Calculated properties

formula, symmetry, case, theory, result
CrNi2, "I4/mmm, No. 139", "(001) surface, slab thickness = 16.0 Å", DFT-HSE06, electron work function 4.25 eV
Zr2Ge, "I4/mcm, No. 140", -, DFT-HSE06, density of electronic states g(E) within roughly 0.2 eV on either side of the Fermi level 0.338 states/eV per atom
YGa6Al, "P4/mmm, No. 123", "neutral aluminum vacancy (VAl), supercell size: 64 atoms", DFT-HSE06, density of electronic states g(E) within roughly 0.4 eV on either side of the Fermi level 0.348 states/eV per atom
Fe2CoPt2Ni3, "P4mm, No. 99", "neutral antisite nickel on the iron sublattice (NiFe) (next to 4 Co, 4 Ni and 4 Pt), supercell size: 32 atoms", DFT-PBEsol, density of electronic states g(E) within roughly 0.4 eV on either side of the Fermi level 0.978 states/eV per atom; spin polarization around the Fermi energy -52.20 %; net spin magnetic moment per cell 38.29 μ_B; maximum site-projected spin moment 2.981 μ_B
Li2CeN2, P-3m1, -, DFT-HSE06, calculated energy gap 2.80 eV
Ga6N3PAs2, "P31m, No. 157", -, DFT-r2SCAN, theoretical density 5.425 g/cm3; mean NN distance 2.087 angstrom; cell parameter a 6.177 angstrom; lattice parameter c 5.940 angstrom; average Ga nearest-neighbor distance 2.043 angstrom
MgMnIn4Se8, R3m, -, DFT-PBEsol, atomic volume 25.3 A^3/atom
V2Co2Zn, "P4/mbm, No. 127", "(100) surface, slab thickness = 10.1 Å", MACE-MPA-0 (machine-learned potential), specific surface energy 2.14 J/m^2